Computed values

An O atom (bonded to 2 In and 2 Zn; 3.59 Å from the defect) at an O vacancy holding two H (charge +2; as one H on metal and a hydroxyl; the missing O was bonded to 3 In; nearest metals In at 2.0 Å, In at 2.1 Å, In at 2.3 Å, Zn at 3.1 Å and In at 3.2 Å) in InGaZnO4 (amorphous) was studied in HSE06 on r2SCAN geometries (remark: such values missed their lab check; a learned potential made the glass), where its ¹⁷O C_Q equals 2.28 MHz.